First-principles data

Mg$_{3}$MnN$_{3}$ (space group P$\bar{3}$) by HSE06 hybrid DFT -> theoretical largest E$_{g}$ near the Fermi energy 1.817 eV, theoretical highest occupied to lowest unoccupied eigenvalue gap 1.817 eV, max. atomic spin moment m$_{s}$ 1.808 μB
Fe$_{2}$HfSi$_{2}$ (space group Pbcm), (010) facet, 13.9 Å film by GGA-PBEsol (remark: doubtful) -> E$_{vac}$ − E$_{F}$ 4.2 eV